| Compound | Case | Theory | Remark | Shortest bond length Rh-Rh [Å] | Longest bond length Rh-Rh [Å] | Bond length Rh-C (to the adsorbate) [Å] | Bond length Rh-Ga (to the adsorbate) [Å] |
|---|---|---|---|---|---|---|---|
| bare Rh(111) slab | surface Rh atom (bonded to 9 Rh, and to C and Ga of the adsorbate; 0.2 Å above the adsorbate-free surface's top heavy atom) beside reacted GaMe3 (split into CH3Ga (on Rh) and 2 × CH3 (on Rh)), coverage 1.01 per nm² | r2SCAN+rVV10 | other products may be lower | 2.63 | 2.80 | 2.12 | 2.57 |